Relaxed structures from a DFT study of these cases:
- a 2-atom Mg cluster on Al(111)
- a single Mg adatom on Al(111)
- a 3-atom Mg cluster on Al(111)
- a 4-atom Mg cluster on Al(111)
- a 5-atom Mg cluster on Al(111)
- a 6-atom Mg cluster on Al(111)

They can include metastable forms and reference structures, such as a clean host or a free molecule. Learned potentials proposed many of the starting structures, and made any amorphous part.

A slab (Al64Mg6), relaxed in r2SCAN+rVV10 with the first 32 atoms held:
70
Lattice="11.284 0 0 5.642 9.7722 0 0 0 25.4" pbc="T T F"
Al 1.41 0.814 2
Al 4.232 0.814 2
Al 7.052 0.814 2
Al 9.874 0.814 2
Al 2.821 3.257 2
Al 5.642 3.257 2
Al 8.463 3.257 2
Al 11.284 3.257 2
Al 4.232 5.7 2
Al 7.052 5.7 2
Al 9.874 5.7 2
Al 12.694 5.7 2
Al 5.642 8.143 2
Al 8.463 8.143 2
Al 11.284 8.143 2
Al 14.105 8.143 2
Al 2.821 1.629 4.303
Al 5.642 1.629 4.303
Al 8.463 1.629 4.303
Al 11.284 1.629 4.303
Al 4.232 4.072 4.303
Al 7.052 4.072 4.303
Al 9.874 4.072 4.303
Al 12.694 4.072 4.303
Al 5.642 6.515 4.303
Al 8.463 6.515 4.303
Al 11.284 6.515 4.303
Al 14.105 6.515 4.303
Al 7.052 8.958 4.303
Al 9.874 8.958 4.303
Al 12.694 8.958 4.303
Al 15.516 8.958 4.303
Al 8.473 -0.001 6.602
Al 11.285 0.004 6.6
Al 1.421 2.433 6.58
Al 4.223 2.436 6.583
Al 7.067 2.452 6.599
Al 9.869 2.451 6.614
Al 2.834 4.891 6.59
Al 5.646 4.896 6.602
Al 8.468 4.878 6.613
Al 11.298 4.894 6.561
Al 4.236 7.332 6.61
Al 7.057 7.328 6.599
Al 9.87 7.344 6.58
Al 12.705 7.339 6.591
Al 8.446 9.763 6.597
Al 11.273 9.769 6.583
Al 7.011 0.807 8.826
Al 5.615 3.229 8.826
Al 11.351 3.309 8.835
Al 9.953 5.732 8.834
Al 1.394 0.812 8.949
Al 4.154 0.77 8.888
Al 9.892 0.811 8.911
Al 2.827 3.251 8.91
Al 7.06 5.719 8.909
Al 12.731 5.722 8.893
Al 8.453 8.131 8.95
Al 5.655 8.151 8.918
Al 11.282 8.152 8.911
Al 4.22 5.714 8.974
Al 14.11 8.129 8.975
Al 8.441 3.246 9.053
Mg 5.462 1.53 11.226
Mg 8.318 0.144 11.278
Mg 10.348 2.465 11.286
Mg 5.693 4.696 11.277
Mg 8.719 5.291 11.285
Mg 7.717 2.831 12.584

A slab (Al64Mg6), relaxed in r2SCAN+rVV10 with the first 32 atoms held:
70
Lattice="11.284 0 0 5.642 9.7722 0 0 0 25.4" pbc="T T F"
Al 1.41 0.814 2
Al 4.232 0.814 2
Al 7.052 0.814 2
Al 9.874 0.814 2
Al 2.821 3.257 2
Al 5.642 3.257 2
Al 8.463 3.257 2
Al 11.284 3.257 2
Al 4.232 5.7 2
Al 7.052 5.7 2
Al 9.874 5.7 2
Al 12.694 5.7 2
Al 5.642 8.143 2
Al 8.463 8.143 2
Al 11.284 8.143 2
Al 14.105 8.143 2
Al 2.821 1.629 4.303
Al 5.642 1.629 4.303
Al 8.463 1.629 4.303
Al 11.284 1.629 4.303
Al 4.232 4.072 4.303
Al 7.052 4.072 4.303
Al 9.874 4.072 4.303
Al 12.694 4.072 4.303
Al 5.642 6.515 4.303
Al 8.463 6.515 4.303
Al 11.284 6.515 4.303
Al 14.105 6.515 4.303
Al 7.052 8.958 4.303
Al 9.874 8.958 4.303
Al 12.694 8.958 4.303
Al 15.516 8.958 4.303
Al 8.461 0.004 6.598
Al 9.883 2.433 6.581
Al 12.684 2.438 6.583
Al 4.246 2.451 6.596
Al 7.047 2.451 6.614
Al 5.646 4.877 6.616
Al 8.472 4.892 6.561
Al 11.294 4.888 6.592
Al 14.108 4.893 6.602
Al 4.233 7.325 6.599
Al 7.048 7.342 6.581
Al 9.881 7.337 6.591
Al 12.698 7.331 6.607
Al 8.453 9.766 6.583
Al 11.292 9.771 6.601
Al 16.906 9.761 6.593
Al 4.191 0.808 8.824
Al 2.796 3.222 8.824
Al 8.528 3.307 8.838
Al 7.127 5.733 8.84
Al 1.33 0.768 8.877
Al 7.067 0.808 8.909
Al 9.853 0.81 8.945
Al 11.291 3.249 8.917
Al 4.232 5.715 8.912
Al 9.905 5.719 8.893
Al 5.627 8.128 8.944
Al 14.114 8.149 8.913
Al 8.458 8.153 8.916
Al 12.68 5.711 8.972
Al 11.286 8.125 8.971
Al 5.62 3.244 9.054
Mg 2.621 1.504 11.223
Mg 5.49 0.122 11.276
Mg 7.525 2.455 11.287
Mg 2.846 4.682 11.277
Mg 5.886 5.285 11.289
Mg 4.882 2.815 12.53

A slab (Al64Mg6), relaxed in RPBE with the first 32 atoms held:
70
Lattice="11.4993 0 0 5.7497 9.9587 0 0 0 25.8846" pbc="T T F"
Al 1.437 0.83 2.038
Al 4.313 0.83 2.038
Al 7.187 0.83 2.038
Al 10.062 0.83 2.038
Al 2.875 3.319 2.038
Al 5.75 3.319 2.038
Al 8.624 3.319 2.038
Al 11.499 3.319 2.038
Al 4.313 5.809 2.038
Al 7.187 5.809 2.038
Al 10.062 5.809 2.038
Al 12.936 5.809 2.038
Al 5.75 8.298 2.038
Al 8.625 8.298 2.038
Al 11.499 8.298 2.038
Al 14.374 8.298 2.038
Al 2.875 1.66 4.385
Al 5.75 1.66 4.385
Al 8.625 1.66 4.385
Al 11.499 1.66 4.385
Al 4.313 4.15 4.385
Al 7.187 4.15 4.385
Al 10.062 4.15 4.385
Al 12.936 4.15 4.385
Al 5.75 6.639 4.385
Al 8.625 6.639 4.385
Al 11.499 6.639 4.385
Al 14.374 6.639 4.385
Al 7.187 9.129 4.385
Al 10.062 9.129 4.385
Al 12.936 9.129 4.385
Al 15.812 9.129 4.385
Al 0.001 0.001 6.704
Al 2.879 0.002 6.689
Al 5.747 0.002 6.688
Al 8.626 0.001 6.703
Al 1.438 2.491 6.699
Al 4.312 2.49 6.685
Al 7.188 2.489 6.697
Al 10.063 2.49 6.704
Al 2.875 4.98 6.685
Al 5.751 4.98 6.685
Al 8.623 4.983 6.688
Al 11.503 4.983 6.689
Al 4.314 7.47 6.697
Al 7.189 7.466 6.688
Al 10.062 7.47 6.656
Al 12.937 7.466 6.688
Al 7.148 0.847 9.04
Al 1.477 0.852 9.041
Al 2.892 3.331 9.046
Al 5.734 3.328 9.044
Al 8.588 3.341 9.037
Al 11.536 3.347 9.042
Al 4.314 5.792 9.044
Al 10.064 5.85 8.994
Al 5.754 8.257 9.038
Al 8.66 8.281 8.994
Al 11.467 8.281 8.992
Al 14.374 8.258 9.037
Al 4.312 0.83 9.055
Al 10.063 0.831 9.085
Al 7.191 5.81 9.056
Al 12.938 5.813 9.057
Mg 10.046 4.405 11.441
Mg 7.409 9.002 11.441
Mg 12.72 8.99 11.441
Mg 8.48 1.737 11.555
Mg 11.634 1.742 11.556
Mg 15.813 8.965 11.555

A slab (Al64Mg6), relaxed in PBEsol with the first 32 atoms held:
70
Lattice="11.3542 0 0 5.6771 9.833 0 0 0 25.558" pbc="T T F"
Al 1.419 0.819 2.012
Al 4.258 0.819 2.012
Al 7.096 0.819 2.012
Al 9.935 0.819 2.012
Al 2.838 3.277 2.012
Al 5.677 3.277 2.012
Al 8.516 3.277 2.012
Al 11.354 3.277 2.012
Al 4.258 5.735 2.012
Al 7.096 5.735 2.012
Al 9.935 5.735 2.012
Al 12.773 5.735 2.012
Al 5.677 8.194 2.012
Al 8.516 8.194 2.012
Al 11.354 8.194 2.012
Al 14.193 8.194 2.012
Al 2.838 1.639 4.33
Al 5.677 1.639 4.33
Al 8.516 1.639 4.33
Al 11.354 1.639 4.33
Al 4.258 4.097 4.33
Al 7.096 4.097 4.33
Al 9.935 4.097 4.33
Al 12.773 4.097 4.33
Al 5.677 6.556 4.33
Al 8.516 6.556 4.33
Al 11.354 6.556 4.33
Al 14.193 6.556 4.33
Al 7.096 9.014 4.33
Al 9.935 9.014 4.33
Al 12.773 9.014 4.33
Al 15.613 9.014 4.33
Al 2.844 0.002 6.614
Al 5.672 0.002 6.614
Al 1.42 2.459 6.619
Al 4.258 2.457 6.613
Al 7.095 2.458 6.619
Al 9.935 2.462 6.623
Al 5.679 4.918 6.614
Al 8.512 4.92 6.614
Al 11.358 4.92 6.614
Al 14.191 4.918 6.613
Al 4.258 7.374 6.619
Al 7.098 7.37 6.614
Al 9.935 7.375 6.582
Al 12.773 7.37 6.614
Al 5.681 9.832 6.623
Al 14.19 9.831 6.622
Al 1.458 0.84 8.925
Al 7.056 0.837 8.925
Al 2.851 3.286 8.942
Al 5.664 3.285 8.942
Al 8.479 3.301 8.924
Al 11.39 3.304 8.927
Al 4.259 5.721 8.942
Al 9.936 5.78 8.891
Al 5.681 8.15 8.925
Al 8.553 8.173 8.891
Al 11.316 8.173 8.89
Al 14.19 8.151 8.923
Al 4.257 0.816 8.966
Al 9.935 0.819 8.958
Al 7.101 5.737 8.967
Al 12.771 5.739 8.966
Mg 9.925 4.345 11.28
Mg 7.311 8.891 11.28
Mg 12.561 8.883 11.279
Mg 8.375 1.715 11.387
Mg 11.488 1.719 11.387
Mg 15.613 8.854 11.387

A slab (Al64Mg6), relaxed in RPBE with the first 32 atoms held:
70
Lattice="11.4993 0 0 5.7497 9.9587 0 0 0 25.8846" pbc="T T F"
Al 1.437 0.83 2.038
Al 4.313 0.83 2.038
Al 7.187 0.83 2.038
Al 10.062 0.83 2.038
Al 2.875 3.319 2.038
Al 5.75 3.319 2.038
Al 8.624 3.319 2.038
Al 11.499 3.319 2.038
Al 4.313 5.809 2.038
Al 7.187 5.809 2.038
Al 10.062 5.809 2.038
Al 12.936 5.809 2.038
Al 5.75 8.298 2.038
Al 8.625 8.298 2.038
Al 11.499 8.298 2.038
Al 14.374 8.298 2.038
Al 2.875 1.66 4.385
Al 5.75 1.66 4.385
Al 8.625 1.66 4.385
Al 11.499 1.66 4.385
Al 4.313 4.15 4.385
Al 7.187 4.15 4.385
Al 10.062 4.15 4.385
Al 12.936 4.15 4.385
Al 5.75 6.639 4.385
Al 8.625 6.639 4.385
Al 11.499 6.639 4.385
Al 14.374 6.639 4.385
Al 7.187 9.129 4.385
Al 10.062 9.129 4.385
Al 12.936 9.129 4.385
Al 15.812 9.129 4.385
Al 11.496 0.002 6.698
Al 1.445 2.484 6.689
Al 4.297 2.479 6.69
Al 7.199 2.497 6.694
Al 10.063 2.496 6.729
Al 2.889 4.985 6.697
Al 5.751 4.991 6.716
Al 8.631 4.977 6.729
Al 11.505 4.983 6.677
Al 4.314 7.47 6.72
Al 7.187 7.465 6.698
Al 10.061 7.479 6.689
Al 12.948 7.479 6.697
Al 8.607 9.949 6.7
Al 11.483 9.951 6.69
Al 14.385 9.954 6.716
Al 4.225 0.78 9.049
Al 7.141 0.819 8.953
Al 5.716 3.283 8.953
Al 11.579 3.372 9.01
Al 12.978 5.833 9.025
Al 10.147 5.851 9.011
Al 1.418 0.826 9.074
Al 10.081 0.816 9.064
Al 2.885 3.313 9.055
Al 8.603 3.308 9.141
Al 4.297 5.827 9.139
Al 7.182 5.833 9.065
Al 5.759 8.305 9.051
Al 8.612 8.284 9.074
Al 11.499 8.312 9.055
Al 14.382 8.277 9.138
Mg 5.586 1.562 11.395
Mg 8.439 0.142 11.457
Mg 10.457 2.512 11.465
Mg 5.777 4.742 11.457
Mg 8.837 5.311 11.466
Mg 7.825 2.857 12.892

A slab (Al64Mg6), relaxed in PBEsol with the first 32 atoms held:
70
Lattice="11.3542 0 0 5.6771 9.833 0 0 0 25.558" pbc="T T F"
Al 1.419 0.819 2.012
Al 4.258 0.819 2.012
Al 7.096 0.819 2.012
Al 9.935 0.819 2.012
Al 2.838 3.277 2.012
Al 5.677 3.277 2.012
Al 8.516 3.277 2.012
Al 11.354 3.277 2.012
Al 4.258 5.735 2.012
Al 7.096 5.735 2.012
Al 9.935 5.735 2.012
Al 12.773 5.735 2.012
Al 5.677 8.194 2.012
Al 8.516 8.194 2.012
Al 11.354 8.194 2.012
Al 14.193 8.194 2.012
Al 2.838 1.639 4.33
Al 5.677 1.639 4.33
Al 8.516 1.639 4.33
Al 11.354 1.639 4.33
Al 4.258 4.097 4.33
Al 7.096 4.097 4.33
Al 9.935 4.097 4.33
Al 12.773 4.097 4.33
Al 5.677 6.556 4.33
Al 8.516 6.556 4.33
Al 11.354 6.556 4.33
Al 14.193 6.556 4.33
Al 7.096 9.014 4.33
Al 9.935 9.014 4.33
Al 12.773 9.014 4.33
Al 15.613 9.014 4.33
Al 8.526 -0.001 6.631
Al 11.355 0.004 6.628
Al 1.43 2.448 6.609
Al 4.249 2.451 6.612
Al 7.111 2.467 6.628
Al 9.93 2.467 6.643
Al 2.851 4.921 6.619
Al 5.681 4.926 6.63
Al 8.521 4.909 6.642
Al 11.368 4.925 6.589
Al 4.263 7.378 6.638
Al 7.1 7.374 6.628
Al 9.931 7.389 6.609
Al 12.784 7.384 6.619
Al 8.499 9.823 6.626
Al 11.343 9.829 6.612
Al 4.18 0.775 8.926
Al 7.055 0.812 8.863
Al 9.954 0.817 8.949
Al 5.649 3.249 8.863
Al 2.844 3.271 8.948
Al 11.421 3.33 8.872
Al 7.104 5.755 8.947
Al 10.014 5.768 8.871
Al 12.811 5.757 8.931
Al 11.352 8.203 8.948
Al 1.403 0.817 8.987
Al 4.246 5.749 9.012
Al 5.69 8.201 8.956
Al 8.505 8.181 8.988
Al 14.198 8.18 9.013
Al 8.494 3.266 9.092
Mg 8.37 0.145 11.33
Mg 5.496 1.54 11.278
Mg 10.413 2.48 11.339
Mg 5.729 4.725 11.329
Mg 8.773 5.323 11.338
Mg 7.765 2.848 12.645
